Computed values

Mn₂Ti₂CSi₂ (I4/mmm, tetragonal), at the lattice parameters of Mn₂Zr₂CSi₂ by r²SCAN -> net spin moment 0.9 Bohr magnetons per atom
LaCeCu₂Ge₂ (P-6m2, hexagonal), at the lattice parameters of LaCeCu₂Si₂ by HSE12s -> net spin moment 0.2 Bohr magnetons per atom
Mn₆S₄SeTe (Cm, monoclinic), +1.5% uniaxial deformation along [001], cell otherwise fixed by GGA-PBEsol (remark: not the ground state) -> net spin moment 2.3 Bohr magnetons per atom
SrLaVO₄ (I4mm, tetragonal) by BLYP -> net spin moment 0.3 Bohr magnetons per atom
Fe₅Pt₃ (I4/mmm, tetragonal), at the lattice parameters of Fe₅Co₃ by BLYP -> net spin moment 1.7 Bohr magnetons per atom
NaFeO₃ (R-3, rhombohedral) by HSE06 -> net spin moment 0.0 Bohr magnetons per atom
Co₅Cu (P2/m, monoclinic), biaxial ε_∥ = -3%, (010) plane by TPSS -> net spin moment 1.3 Bohr magnetons per atom
CoPt₂Pd₅ (I4/mmm, tetragonal), ferromagnetic (110) sheets with alternating magnetization by BEEF-vdW -> net spin moment 0.0 Bohr magnetons per atom
ScFe₆Ge₄ (R-3m, rhombohedral), magnetic moments in a 120° arrangement by r²SCAN -> net spin moment 0.0 Bohr magnetons per atom
Hf₃VRh₄ (I4/mmm, tetragonal) by GGA-PBEsol (remark: doubtful) -> net spin moment 0.3 Bohr magnetons per atom
HfMoW₂O₁₀ (Cm, monoclinic) by GGA-PBEsol -> net spin moment 0.1 Bohr magnetons per atom
Pt₃Co₅Pd₂ (P3m1, trigonal) by GGA-PBEsol -> net spin moment 1.1 Bohr magnetons per atom
GdNiO2 (R-3m) by GGA-PBEsol -> net spin moment 1.5 Bohr magnetons per atom
TiNbCu₄Al₂ (P4/mmm, tetragonal), biaxial ε_∥ = -1%, (001) plane by GGA-PBEsol (remark: doubtful) -> net spin moment 0.1 Bohr magnetons per atom
VMn₃Se₆ (R-3, rhombohedral) by OFR2 -> net spin moment 1.4 Bohr magnetons per atom
Pr₂ZrO₂ (I4/mmm, tetragonal) by HSE06 (remark: doubtful: it relaxed to a cell whose proportions differ from the given one's by over 8%) -> net spin moment 1.6 Bohr magnetons per atom
Ti₂VSSe₅ (P3m1, trigonal) by rev-vdW-DF2 -> net spin moment 0.1 Bohr magnetons per atom
Fe₉Al₂In (P-3m1, trigonal) by GGA-PBEsol -> net spin moment 1.7 Bohr magnetons per atom
NiPd₃ (Cmmm, orthorhombic) by HSE06 -> net spin moment 0.5 Bohr magnetons per atom
IrNi7 (Fm-3m) by optB88-vdW -> net spin moment 0.5 Bohr magnetons per atom
In5MnPt6 (Immm) by r2SCAN+rVV10 -> net spin moment 0.4 Bohr magnetons per atom
Mn3CoFe6Ni6 (I4mm), +3% uniaxial strain along [001], other dimensions held by GGA-PBEsol -> net spin moment 1.7 Bohr magnetons per atom
Ti₈CoPd₃ (P4/mmm, tetragonal), biaxial ε_∥ = +1%, (110) plane by r²SCAN -> net spin moment 0.1 Bohr magnetons per atom
lanthanum cobalt oxide (LaCoO₃) (Imma, orthorhombic) by SOGGA -> net spin moment 0.2 Bohr magnetons per atom [experiment: LaCoO3 (perovskite, pseudocubic): saturation moment per atom 0.7 μB (10 K, per Co, at 25 kOe in plane; epitaxial film, tensile-strained on SrTiO3/Si(100), SQUID magnetometry)]